1. Al4Cu3Mn (space group P4/mmm, no. 123), (110)-oriented surface, 8.2 Å thick: hybrid DFT (HSE06) net magnetic moment 0.44 μB per atom